crystal, symmetry, case, functional, remark, result
CuLaO2, P63/mmc, "+1% biaxial strain in the (0001) plane, other dimensions held", DFT (r2SCAN), -, calculated band gap 2.7 eV
stannite SnHgCu2Te4, -, +2.25% shear strain between [110] and [001], hybrid DFT (HSE06), -, calculated minimum direct energy gap 0.344 eV
NiMoSi2, Cm, -, DFT-PBEsol, -, bulk elastic modulus 206 GPa
B5N3P2, Imm2, -, DFT-PBEsol, -, volume 8 Å3/atom
Sn2GeS5Se, P3m1, -, rVV10, -, C44 9.48 GPa; ν (Hill average) 0.283
GaScN2, P3m1, "-4.5% uniaxial strain along [1-100], other dimensions held", PET-MAD-S 1.6 (machine-learned potential), without LO-TO splitting, top zone-centre optical mode 683 cm-1
MgAu2SiSSe3, Cm, -, DFT-PBEsol, without LO-TO splitting, top zone-centre optical mode 428 cm-1
YHBrI, P63mc, at 3 GPa, DFT (LDA), -, volume 21 Å3/atom